{"compound": "monoclinic Sr2Bi3RuO12 (strontium bismuth ruthenium oxide)", "space_group": "C2", "method": "r2SCAN", "spin-spiral stabilization energy relative to the most stable collinear configuration [meV per magnetic atom]": 2.7, "spin rotation per unit length along the spiral propagation direction [° per nm]": 273, "spin-spiral period [Å]": 13, "spin-spiral turn angle between the closest neighbors that turn, measured from collinear alignment [deg]": 72}
{"compound": "triclinic Ca2Mg3CdNiS7", "space_group": "P1", "method": "r2SCAN", "spin-spiral stabilization energy relative to the most stable collinear configuration [meV per magnetic atom]": 0.0, "relative reduction in the energy cost of a spin twist due to competing magnetic couplings [%]": 15, "spin-spiral turn angle between the closest neighbors that turn, measured from collinear alignment [deg]": 0.00, "spin rotation per unit length along the spiral propagation direction [° per nm]": 0}
{"compound": "tetragonal Cu5MgO8 (copper magnesium oxide)", "space_group": "I-4m2", "method": "r²SCAN+U", "spin-spiral stabilization energy relative to the most stable collinear configuration [meV per magnetic atom]": 0.0, "relative reduction in the energy cost of a spin twist due to competing magnetic couplings [%]": 20, "spin-spiral turn angle between the closest neighbors that turn, measured from collinear alignment [deg]": 0.00, "spin rotation per unit length along the spiral propagation direction [° per nm]": 0}
{"compound": "monoclinic Y2MnCo2Si5 (yttrium manganese cobalt silicide)", "space_group": "C2/c", "method": "r2SCAN", "spin-spiral stabilization energy relative to the most stable collinear configuration [meV per magnetic atom]": 0.0, "spin rotation per unit length along the spiral propagation direction [° per nm]": 0, "spin-spiral turn angle between the closest neighbors that turn, measured from collinear alignment [deg]": 0.00}
{"compound": "tetragonal BaCo2Ge2 (barium cobalt germanide)", "space_group": "I4/mmm", "method": "r2SCAN", "spin-spiral stabilization energy relative to the most stable collinear configuration [meV per magnetic atom]": 0.0, "spin rotation per unit length along the spiral propagation direction [° per nm]": 0, "spin-spiral turn angle between the closest neighbors that turn, measured from collinear alignment [deg]": 0.00, "relative reduction in the energy cost of a spin twist due to competing magnetic couplings [%]": 0.00}
{"compound": "rhombohedral CaMg2VO4 (calcium magnesium vanadium oxide)", "space_group": "R-3m", "method": "r²SCAN+U", "spin-spiral stabilization energy relative to the most stable collinear configuration [meV per magnetic atom]": 8.2, "spin rotation per unit length along the spiral propagation direction [° per nm]": 388, "spin-spiral period [Å]": 9, "spin-spiral turn angle between the closest neighbors that turn, measured from collinear alignment [deg]": 60}
{"compound": "hexagonal Cu3FeRh4O9 (copper iron rhodium oxide)", "space_group": "P-6m2", "method": "r²SCAN+U+rVV10", "spin-spiral stabilization energy relative to the most stable collinear configuration [meV per magnetic atom]": 17.6, "spin rotation per unit length along the spiral propagation direction [° per nm]": 770, "spin-spiral period [Å]": 5, "spin-spiral turn angle between the closest neighbors that turn, measured from collinear alignment [deg]": 60}
{"compound": "monoclinic FeGaAlRhO6", "space_group": "Cm", "method": "r²SCAN+U", "spin-spiral stabilization energy relative to the most stable collinear configuration [meV per magnetic atom]": 0.0, "relative reduction in the energy cost of a spin twist due to competing magnetic couplings [%]": 100, "spin-spiral turn angle between the closest neighbors that turn, measured from collinear alignment [deg]": 0.00, "spin rotation per unit length along the spiral propagation direction [° per nm]": 0}
{"compound": "MnCo2Ge2", "space_group": "P-3m1", "method": "r2SCAN", "spin-spiral stabilization energy relative to the most stable collinear configuration [meV per magnetic atom]": 0.0, "spin rotation per unit length along the spiral propagation direction [° per nm]": 0, "spin-spiral turn angle between the closest neighbors that turn, measured from collinear alignment [deg]": 0.00}
{"compound": "monoclinic Mn3SiO8", "space_group": "C2/c", "method": "r²SCAN+U", "spin-spiral stabilization energy relative to the most stable collinear configuration [meV per magnetic atom]": 0.0, "relative reduction in the energy cost of a spin twist due to competing magnetic couplings [%]": 10, "spin-spiral turn angle between the closest neighbors that turn, measured from collinear alignment [deg]": 0.00, "spin rotation per unit length along the spiral propagation direction [° per nm]": 0}
{"compound": "orthorhombic FeMoF7 (iron molybdenum fluoride)", "space_group": "Imma", "method": "r²SCAN+U", "spin-spiral stabilization energy relative to the most stable collinear configuration [meV per magnetic atom]": 0.0, "spin rotation per unit length along the spiral propagation direction [° per nm]": 0, "spin-spiral turn angle between the closest neighbors that turn, measured from collinear alignment [deg]": 0.00}
{"compound": "tetragonal HfW4O12 (hafnium tungsten oxide)", "space_group": "I4/mmm", "method": "r²SCAN+U", "spin-spiral stabilization energy relative to the most stable collinear configuration [meV per magnetic atom]": 0.0, "relative reduction in the energy cost of a spin twist due to competing magnetic couplings [%]": 20, "spin-spiral turn angle between the closest neighbors that turn, measured from collinear alignment [deg]": 0.00, "spin rotation per unit length along the spiral propagation direction [° per nm]": 0}
{"compound": "tetragonal FeNiIr2 intermetallic", "space_group": "I-4m2", "method": "r2SCAN", "spin-spiral stabilization energy relative to the most stable collinear configuration [meV per magnetic atom]": 0.0, "spin rotation per unit length along the spiral propagation direction [° per nm]": 0, "spin-spiral turn angle between the closest neighbors that turn, measured from collinear alignment [deg]": 0.00, "relative reduction in the energy cost of a spin twist due to competing magnetic couplings [%]": 40}
{"compound": "rhombohedral LiNiMnRuO6", "space_group": "R3", "method": "r²SCAN+U", "spin-spiral stabilization energy relative to the most stable collinear configuration [meV per magnetic atom]": 0.0, "spin rotation per unit length along the spiral propagation direction [° per nm]": 0, "spin-spiral turn angle between the closest neighbors that turn, measured from collinear alignment [deg]": 0.00, "relative reduction in the energy cost of a spin twist due to competing magnetic couplings [%]": 0.00}
{"compound": "triclinic ScTiOsO6 (scandium titanium osmium oxide)", "space_group": "P1", "method": "r²SCAN+U", "spin-spiral stabilization energy relative to the most stable collinear configuration [meV per magnetic atom]": 0.8, "spin-spiral period [Å]": 20, "spin-spiral turn angle between the closest neighbors that turn, measured from collinear alignment [deg]": 73, "spin rotation per unit length along the spiral propagation direction [° per nm]": 182}
{"compound": "orthorhombic Sr2IrO5 (strontium iridium oxide)", "space_group": "Pnma", "method": "r2SCAN", "spin-spiral stabilization energy relative to the most stable collinear configuration [meV per magnetic atom]": 2.3, "spin-spiral period [Å]": 20, "spin-spiral turn angle between the closest neighbors that turn, measured from collinear alignment [deg]": 49, "spin rotation per unit length along the spiral propagation direction [° per nm]": 177}